Simulation summary

In2TaNbP4I4, 2D slab by DFT (PBE) (remark: doubtful) => valence band maximum below the vacuum level 5.5 eV
Pb3Ge5S3Se5, 2D slab, using the Sn3Ge5S3Se5 cell parameters by DFT (PBEsol) (remark: doubtful) => valence band maximum below the vacuum level 5.0 eV
BiSb3S6, 2D slab by DFT-LDA => valence band maximum below the vacuum level 5.9 eV
HfS3, sheet, on the lattice of TiS3 by HSEsol (remark: doubtful: the step to a band edge, which was taken from another method's bands, may not hold here) => valence band maximum below the vacuum level 5.9 eV
NbReS4, 2D slab by DFT (PBE) => valence band maximum below the vacuum level 5.7 eV
tungsten ditelluride, 2D slab by DFT (PBEsol) => valence band maximum below the vacuum level 4.7 eV
ordered WS1.5Se0.5, 2D slab by HSE06 hybrid DFT (remark: doubtful) => valence band maximum below the vacuum level 5.7 eV
NiClI, sheet, +1% biaxial strain in its plane by HSE03 (remark: doubtful) => valence band maximum below the vacuum level 6.6 eV
ZrPtSe2Te2, 2D slab by WC (remark: doubtful) => valence band maximum below the vacuum level 4.8 eV
ScSbSeTe2, 2D slab by DFT (PBEsol) (remark: doubtful) => valence band maximum below the vacuum level 4.3 eV
molybdenum ditelluride, 2D slab by DFT-LDA => valence band maximum below the vacuum level 5.1 eV
ordered Hf0.5Ti0.5Se3, 2D slab by HSE06 hybrid DFT (remark: doubtful) => valence band maximum below the vacuum level 5.5 eV
ordered W0.5Mo0.5Te2, 2D slab by r2SCAN meta-GGA => valence band maximum below the vacuum level 5.0 eV
hafnium nitride iodide, 2D slab, +2% equibiaxial in-plane strain by rSCAN => valence band maximum below the vacuum level 5.6 eV
hafnium oxide, 2D slab, +1.2% equibiaxial in-plane strain by DFT (PBE) => valence band maximum below the vacuum level 7.8 eV
SnBiSbS4, 2D slab by PBE+D3(BJ) (remark: doubtful) => valence band maximum below the vacuum level 5.8 eV
tin monosulfide, 2D slab, +3.2% uniaxial strain along the shortest lattice vector by DFT (PBE) (remark: doubtful: the k-points may have missed a band edge, or a crossing of bands) => valence band maximum below the vacuum level 4.4 eV
Zr4S5Se3, sheet, +0.8% biaxial strain in its plane by DFT (PBEsol) => valence band maximum below the vacuum level 6.0 eV
Sc2Se2Te, 2D slab by DFT-LDA => valence band maximum below the vacuum level 5.7 eV
PbPSe3, 2D slab, using the PbPTe3 cell parameters by HSE06@PBE => valence band maximum below the vacuum level 6.1 eV
Al2SeS, sheet by PW91 (remark: doubtful) => valence band maximum below the vacuum level 6.1 eV
TiSnS4, 2D slab by HSE06 hybrid DFT => valence band maximum below the vacuum level 7.0 eV
Mo2SeTe3, sheet, -0.5% uniaxial strain in its plane, at right angles to a shortest lattice vector by DFT (PBEsol) (remark: doubtful) => valence band maximum below the vacuum level 4.9 eV
WMoSe3Te, sheet, +1.5% uniaxial strain in its plane, at right angles to a shortest lattice vector by RPBE (remark: doubtful) => valence band maximum below the vacuum level 5.2 eV
ordered GeS0.5Se0.5, 2D slab, +2% equibiaxial in-plane strain by DFT (PBEsol) => valence band maximum below the vacuum level 4.7 eV
Bi2Sb2STe5, 2D slab by HSE06@PBE (remark: doubtful) => valence band maximum below the vacuum level 5.6 eV
WSeTe, 2D slab by DFT (PBE) => valence band maximum below the vacuum level 4.8 eV
sodium tetrachlorobismuthate, 2D slab by RPBE => valence band maximum below the vacuum level 7.7 eV
MoS2, sheet by DFT (PBEsol) => valence band maximum below the vacuum level 6.0 eV
AsSbSeTe2, 2D slab by HSE06 hybrid DFT => valence band maximum below the vacuum level 4.9 eV
ordered Sn0.5Ge0.5Se2, 2D slab by DFT (PBEsol) => valence band maximum below the vacuum level 5.7 eV
ordered In0.375Ga0.625Se, 2D slab, +1% equibiaxial in-plane strain by DFT (PBE) => valence band maximum below the vacuum level 5.8 eV